Simulation summary

r²SCAN+rVV10 run on AlN (10-10) slab with every top Al bonded to one NH2 and every top N to one H, after swapping 1.1 NH2/nm² for Br, reaction NH2(surface) + HBr(g) → Br(surface) + NH3(g), periodic surface cell, 0.93 nm² in area (remark: not checked against measurements) finished: mean reaction energy between zero coverage and this coverage = -0.97 eV
HSE06//r²SCAN+rVV10 run on Ge(111) terminated with 1 ML Cl (one per top Ge atom) and carrying an extra 4.8 Cl/nm², reaction 1/2 Cl2(g) → Cl(surface), periodic surface cell, 1.25 nm² in area (remark: r2SCAN+rVV10 missed its lab check on metals; a rebuilt layer, which a real surface needn't reach) finished: mean reaction energy between zero coverage and this coverage = -0.88 eV, average ΔE of reaction over the coverage range from 3.2 per nm² to the present coverage = -1.54 eV
rev-vdW-DF2//r²SCAN+rVV10 run on initially bare NiSi(010) surface (Pnma, shortest axis b) at an adsorbed O coverage of 14.2 nm⁻², reaction 1/2 O2(g) → O(surface), periodic surface cell, 1.13 nm² in area (remark: not checked against measurements; a rebuilt layer, which a real surface needn't reach; the starting surface has a lower form) finished: mean reaction energy between zero coverage and this coverage = -3.91 eV, average ΔE of reaction over the coverage range from 10.6 per nm² to the present coverage = -3.98 eV
RPBE//r²SCAN+rVV10 run on O-covered cubic TaN(100) at a coverage of 7.8 O atoms/nm², starting from the clean surface, reaction H2O(g) → O(surface) + H2(g), periodic surface cell, 0.77 nm² in area (remark: not checked against measurements; a rebuilt layer, which a real surface needn't reach; r2SCAN+rVV10's magnetism here may be an artefact; the starting surface has a lower form) finished: mean reaction energy between zero coverage and this coverage = -1.50 eV
RPBE//r²SCAN+rVV10 run on rearranged form of bare β-Si3N4(0001), after adsorbing 9.3 H per nm², reaction 1/2 H2(g) → H(surface), 1.50 nm² cell (remark: not checked against measurements; a rebuilt layer, which a real surface needn't reach; its edge-sharing tetrahedra may be unusually reactive) finished: mean reaction energy between zero coverage and this coverage = -1.03 eV, average ΔE of reaction over the coverage range from 5.3 per nm² to the present coverage = -0.91 eV
r²SCAN+rVV10 run on diamond(111), with one H on each top C atom, after replacing 9.1 H per nm² by F, reaction H(surface) + 1/2 F2(g) → F(surface) + 1/2 H2(g), periodic surface cell, 0.88 nm² in area (remark: this method missed its lab check on metals) finished: mean reaction energy between zero coverage and this coverage = -2.02 eV
rev-vdW-DF2//r²SCAN+rVV10 run on Br-covered Al(100) at a coverage of 3.1 Br atoms/nm², starting from the clean surface, reaction 1/2 Br2(g) → Br(surface), periodic surface cell, 1.27 nm² in area (remark: r2SCAN+rVV10 missed its lab check; a rebuilt layer, which a real surface needn't reach) finished: mean reaction energy between zero coverage and this coverage = -1.86 eV, average ΔE of reaction over the coverage range from 0.8 per nm² to the present coverage = -1.90 eV
rev-vdW-DF2//r²SCAN+rVV10 run on F-covered 4H-SiC(11-20) (bare starting surface, 29.8 F nm⁻²), reaction F(g) → F(surface), periodic surface cell, 1.07 nm² in area (remark: r2SCAN+rVV10 missed its lab check on metals; a rebuilt layer, which a real surface needn't reach) finished: mean reaction energy between zero coverage and this coverage = -4.98 eV
RPBE//r²SCAN+rVV10 run on clean TiN(100) surface after uptake of 1.4 S atoms/nm², reaction 1/2 S2(g) → S(surface), periodic surface cell, 0.71 nm² in area (remark: not checked against measurements; a rebuilt layer, which a real surface needn't reach) finished: mean reaction energy between zero coverage and this coverage = -1.31 eV
HSE06//r²SCAN+rVV10 run on hydroxylated, reconstructed tetragonal SrTiO3(001) with a SrO termination, twofold Sr-bridging OH and lattice OH, following replacement of 1.7 OH per nm² by Cl, reaction OH(surface) + HCl(g) → Cl(surface) + H2O(g), periodic surface cell, 1.21 nm² in area (remark: not checked against measurements) finished: mean reaction energy between zero coverage and this coverage = -1.10 eV, average ΔE of reaction over the coverage range from 0.8 per nm² to the present coverage = -1.05 eV
r²SCAN+rVV10 run on initially bare Rh(100), after adsorbing 13.9 H per nm², reaction H(g) → H(surface), 1.15 nm² cell (remark: this method missed its lab check; its electronic state is in doubt; r2SCAN+rVV10's magnetism here may be an artefact) finished: mean reaction energy between zero coverage and this coverage = -2.95 eV
r²SCAN+rVV10 run on H/Si0.5Ge0.5(100)-p(2×2) (buckled dimers) at 9.8 H nm⁻², from the clean surface, reaction H(g) → H(surface), periodic surface cell, 1.23 nm² in area (remark: this method missed its lab check on metals; a rebuilt layer, which a real surface needn't reach; one random arrangement of the alloy) finished: mean reaction energy between zero coverage and this coverage = -2.93 eV
rev-vdW-DF2//r²SCAN+rVV10 run on initially bare Au(100), after adsorbing 11.9 S per nm², reaction H2S(g) → S(surface) + H2(g), 1.34 nm² cell (remark: r2SCAN+rVV10 missed its lab check; a rebuilt layer, which a real surface needn't reach) finished: mean reaction energy between zero coverage and this coverage = -0.15 eV
HSE06//r²SCAN+rVV10 run on bare 2×2-reconstructed Si(111) containing adatoms and rest atoms, following fluorine adsorption to 7.8 × 10¹⁴ cm⁻², reaction HF(g) → F(surface) + 1/2 H2(g), periodic surface cell, 1.53 nm² in area (remark: r2SCAN+rVV10 missed its lab check on metals; a rebuilt layer, which a real surface needn't reach) finished: mean reaction energy between zero coverage and this coverage = -1.75 eV
RPBE//r²SCAN+rVV10 run on hydroxylated h-La2O3(0001) (rearranged, surface OH) after OH → Cl substitution at 2.5 nm⁻², reaction OH(surface) + HCl(g) → Cl(surface) + H2O(g), periodic surface cell, 1.20 nm² in area (remark: not checked against measurements; a rebuilt layer, which a real surface needn't reach) finished: mean reaction energy between zero coverage and this coverage = -1.05 eV, average ΔE of reaction over the coverage range from 0.8 per nm² to the present coverage = -1.05 eV
RPBE//r²SCAN+rVV10 run on Cl-covered Ta(110) at a coverage of 6.5 Cl atoms/nm², starting from the clean surface, reaction Cl(g) → Cl(surface), periodic surface cell, 0.92 nm² in area (remark: r2SCAN+rVV10 missed its lab check) finished: mean reaction energy between zero coverage and this coverage = -4.09 eV
r²SCAN+rVV10 run on clean GaAs(110) surface after uptake of 1.5 Br atoms/nm², reaction HBr(g) → Br(surface) + 1/2 H2(g), periodic surface cell, 1.35 nm² in area (remark: this method missed its lab check on metals) finished: mean reaction energy between zero coverage and this coverage = -0.95 eV
RPBE//r²SCAN+rVV10 run on H-covered Ag(111) at a coverage of 3.5 H atoms/nm², starting from the clean surface, reaction 1/2 H2(g) → H(surface), periodic surface cell, 0.86 nm² in area (remark: r2SCAN+rVV10 missed its lab check) finished: mean reaction energy between zero coverage and this coverage = 0.33 eV, average ΔE of reaction over the coverage range from 1.2 per nm² to the present coverage = 0.28 eV
rev-vdW-DF2//r²SCAN+rVV10 run on F-covered Pd(111) at a coverage of 15.3 F atoms/nm², starting from the clean surface, reaction F(g) → F(surface), periodic surface cell, 0.79 nm² in area (remark: r2SCAN+rVV10 missed its lab check; a rebuilt layer, which a real surface needn't reach; its electronic state is in doubt; r2SCAN+rVV10's magnetism here may be an artefact) finished: mean reaction energy between zero coverage and this coverage = -3.13 eV
r²SCAN+rVV10 run on α-Al2O3(1-102) (initially bare) at a coverage of 0.8 HF/nm², reaction HF(g) → HF(surface, split or whole), periodic surface cell, 1.22 nm² in area (remark: not checked against measurements) finished: mean reaction energy between zero coverage and this coverage = -2.25 eV
rev-vdW-DF2//r²SCAN+rVV10 run on Br-covered Ru(10-10) at a coverage of 13.1 Br atoms/nm², starting from the clean surface, reaction Br(g) → Br(surface), periodic surface cell, 0.92 nm² in area (remark: r2SCAN+rVV10 missed its lab check; a rebuilt layer, which a real surface needn't reach; its electronic state is in doubt; r2SCAN+rVV10's magnetism here may be an artefact) finished: mean reaction energy between zero coverage and this coverage = -2.71 eV
r²SCAN+rVV10 run on clean NbN(100) surface after uptake of 20.6 H atoms/nm², reaction 1/2 H2(g) → H(surface), periodic surface cell, 0.78 nm² in area (remark: not checked against measurements; a rebuilt layer, which a real surface needn't reach) finished: mean reaction energy between zero coverage and this coverage = -0.16 eV, average ΔE of reaction over the coverage range from 15.5 per nm² to the present coverage = -0.21 eV
rev-vdW-DF2//r²SCAN+rVV10 run on F-covered W(100) at a coverage of 5.0 F atoms/nm², starting from the clean surface, reaction F(g) → F(surface), periodic surface cell, 0.80 nm² in area (remark: r2SCAN+rVV10 missed its lab check; r2SCAN+rVV10's magnetism here may be an artefact) finished: mean reaction energy between zero coverage and this coverage = -5.68 eV
RPBE//r²SCAN+rVV10 run on initially clean anatase TiO2(001) after substitution of 7.0 O atoms per nm², each by 2 Br, reaction O(surface) + Br2(g) → 2 Br(surface) + 1/2 O2(g), periodic surface cell, 1.28 nm² in area (remark: not checked against measurements; a rebuilt layer, which a real surface needn't reach; the starting surface has a lower form) finished: mean reaction energy between zero coverage and this coverage = 0.96 eV